First-principles data

the gas-phase ion-pair formation e⁻ + n-C4F9 → n-C3F7⁺ + CF2⁻ + e⁻, parent molecule: nonafluorobutyl radical
functional: B2GP-PLYP-D3(BJ)//ωB97X-D3(BJ)
remark: not checked against measurements
Eth (thermochemical, 0 K): 11.16 eV

SiCl2OC(CH3)(CHC(CH3)(O)) adsorbed on Si-terminated MnP-type RhSi(011) (axes b < a < c)
functional: rev-vdW-DF2
remark: this method missed its lab check; some starts fell apart, so it may be short-lived
formation energy, gas references CH₄, H₂O, SiH₄, HCl and H₂: 0.39 eV

Mg + P system (two neutral atoms in free space), lowest state identified, atoms colliding head-on, vs. initial relative kinetic energy
functional: scalar-relativistic PBE0
remark: not checked against measurements
closest-approach distance at 1000 eV: 0.3767 Å
closest-approach distance at 3000 eV: 0.2309 Å

amorphous TiO₂ with 4.1 OH/nm², reaction O-H* + MoCp2H2 → O-MoH2(C5H5)* + CpH (MoCp2H2 = bis(cyclopentadienyl)dihydridomolybdenum), slab cell with a surface area of 1.46 nm²
functional: r2SCAN+rVV10
remark: one patch of a glass that a learned potential made
length of the new Mo-O bond in the product: 1.95 Å

the gas-phase dissociative ionization e⁻ + NiOI → NiI⁺ + O + 2 e⁻
functional: r2SCAN-D4//ωB97X-D3(BJ)
remark: not checked against measurements; a ground state's spin is unsure
Eth (thermochemical, 0 K): 12.16 eV

cubic Al₃Sc (space group Pm3̄m), Li_Sc
functional: r²SCAN
QTAIM atomic charge q(Li): 0.86 e
magnetic moment on the Li atom: 0.0 μ_B
Ω_rel: -2.5 Å3
d_min(Li-Al): 2.85 Å

cubic Nb (space group Im3̄m), sheared along [100] on (001), cell otherwise free to relax
functional: r²SCAN
d(Nb–Nb) (most elongated Nb–Nb bond, shear strain γ = 0%): 2.861 Å
d(Nb–Nb) (most elongated Nb–Nb bond, shear strain γ = 1.4%): 2.874 Å
d(Nb–Nb) (most elongated Nb–Nb bond, shear strain γ = 3.5%): 2.895 Å

gaseous SnCl2(OtBu), name: (tert-butoxo)dichlorotin
functional: ωB97M-V//ωB97X-D3(BJ)
remark: not checked against measurements
ionisation energy (vertical): 8.98 eV
vertical electron affinity: 2.89 eV
adiabatic electron affinity (EA_a): 3.77 eV
anion vertical electron detachment energy (VEDE): 4.41 eV

gaseous SnI, name: tin monoiodide
functional: binary-encounter-Bethe (BEB) theory on Hartree-Fock orbitals with an ωB97M-V threshold
remark: not checked against measurements
total ionization cross section at an incident electron energy of 50 eV: 10.6 Å²
total ionization cross section at an incident electron energy of 70 eV: 10.0 Å²
total ionization cross section at an incident electron energy of 100 eV: 8.91 Å²
total ionization cross section at an incident electron energy of 200 eV: 6.22 Å²
total ionization cross section at an incident electron energy of 500 eV: 3.31 Å²
total ionization cross section at an incident electron energy of 1000 eV: 1.93 Å²

4H-SiC, Be_C, 2a site, CN = 4 (Si), d_avg = 1.89 Å
functional: r2SCAN with HSE06 band edges
remark: a further charge may be stable
highest stable charge state: 4 e
lowest stable charge state q: -2 e

bare (110) face of molybdenum, reaction GaMe3 → C3H8Ga* + H* (by C-H scission; GaMe3 = trimethylgallium) at a full inhibitor layer of aniline (bound by aniline → C6H6N* + ½ H2; 2.6 per nm²), 1.54 nm² supercell, gas pressure 10 Pa
functional: transition-state theory on r2SCAN+rVV10
remark: not checked against measurements; the inhibitors move aside, over an unknown barrier; with estimated vibrations
log10(r_net / s⁻¹) per site at 150 °C, competing reactions neglected: -16.4
log10(r_net / s⁻¹) per site at 250 °C, competing reactions neglected: -13.5
log10(r_net / s⁻¹) per site at 350 °C, competing reactions neglected: -11.5

melt-quenched amorphous InGaZnO₄ (quench rate 270 K/ps), Zn atom (bonded to 3 O; to 4 O without the defect; 1.67 Å from the defect) at an O vacancy (charge 0; the missing O was bonded to 1 Ga and 2 Zn; nearest metals Ga at 1.5 Å, Zn at 1.7 Å, Zn at 1.9 Å, Ga at 2.7 Å and Ga at 2.7 Å)
functional: HSE06 on r2SCAN geometries
remark: such values missed their lab check; a learned potential made the glass; includes a lasting rearrangement of the glass
nuclear quadrupole coupling constant C_Q of ⁶⁷Zn: 14.5 MHz